## cubic La₃Au₃Bi₄ in I4̄3d, under an applied pressure of 1 GPa
HSE06 results
cell volume per atom: 27.4 Å3/atom

## TiFe2Ga in Fm-3m
LDA (VWN) results
total magnetic moment per atom: 0.22 μ_B/atom

## EuHg2 in P6/mmm
PBEsol results
longitudinal acoustic velocity (polycrystalline average): 2.452 km s⁻¹
transverse acoustic velocity vT in polycrystalline form: 1.280 km s⁻¹
elastic Debye temperature θD: 146.0 K

## cubic TiMn₂Ga in Fm3̄m
r²SCAN-L results
remark: doubtful
total magnetic moment per atom: 0.75 μ_B/atom